Cs₂RbCdGaTe₄ (No. 19) (temperature: 300) was studied in r2SCAN, where its r2SCAN Boltzmann-transport lattice thermal conductivity κ_l along the best-conducting direction at 300 K equals 0.31 W m-1 K-1, its lattice contribution to the thermal conductivity at 300 K (directional average, single isotope per element, r2SCAN + BTE) equals 0.26 W m-1 K-1, its proportion of heat-carrying phonon scattering due to four-phonon interactions in an r2SCAN BTE calculation at 300 K equals 9.9 %, its phonon mean free path at 50% cumulative lattice thermal conductivity at 300 K (BTE, r2SCAN) equals 10.8 nm, its BTE-calculated LTC along the a axis at 300 K using r2SCAN equals 0.22 W m-1 K-1 and its lattice thermal conductivity along the b axis at 300 K (BTE, r2SCAN) equals 0.31 W m-1 K-1.
Within r2SCAN, Sc2Ti3Ni4CuSn4Sb (Imm2) (temperature: 300) is found to have a r2SCAN Boltzmann-transport lattice thermal conductivity κ_l along the best-conducting direction at 300 K of 10.15 W m-1 K-1, a lattice contribution to the thermal conductivity at 300 K (directional average, single isotope per element, r2SCAN + BTE) of 9.32 W m-1 K-1, a proportion of heat-carrying phonon scattering due to four-phonon interactions in an r2SCAN BTE calculation at 300 K of 2.6 %, a phonon mean free path at 50% cumulative lattice thermal conductivity at 300 K (BTE, r2SCAN) of 70.8 nm, a BTE-calculated LTC along the a axis at 300 K using r2SCAN of 10.15 W m-1 K-1 and a lattice thermal conductivity along the b axis at 300 K (BTE, r2SCAN) of 7.63 W m-1 K-1.
Within r2SCAN, CuAl₄As₃TeSe (No. 44) (temperature: 300) is found to have a r2SCAN Boltzmann-transport lattice thermal conductivity κ_l along the best-conducting direction at 300 K of 14.73 W m-1 K-1, a lattice contribution to the thermal conductivity at 300 K (directional average, single isotope per element, r2SCAN + BTE) of 11.88 W m-1 K-1, a proportion of heat-carrying phonon scattering due to four-phonon interactions in an r2SCAN BTE calculation at 300 K of 15.5 %, a phonon mean free path at 50% cumulative lattice thermal conductivity at 300 K (BTE, r2SCAN) of 72.1 nm, a BTE-calculated LTC along the a axis at 300 K using r2SCAN of 14.42 W m-1 K-1 and a lattice thermal conductivity along the b axis at 300 K (BTE, r2SCAN) of 14.73 W m-1 K-1.
Within r2SCAN, Be2SiO4 (I-42d) (temperature: 300) is found to have a r2SCAN Boltzmann-transport lattice thermal conductivity κ_l along the best-conducting direction at 300 K of 85.60 W m-1 K-1, a lattice contribution to the thermal conductivity at 300 K (directional average, single isotope per element, r2SCAN + BTE) of 86.24 W m-1 K-1, a proportion of heat-carrying phonon scattering due to four-phonon interactions in an r2SCAN BTE calculation at 300 K of 2.0 %, a phonon mean free path at 50% cumulative lattice thermal conductivity at 300 K (BTE, r2SCAN) of 124.5 nm, a BTE-calculated LTC along the a axis at 300 K using r2SCAN of 85.60 W m-1 K-1 and a lattice thermal conductivity along the b axis at 300 K (BTE, r2SCAN) of 85.60 W m-1 K-1.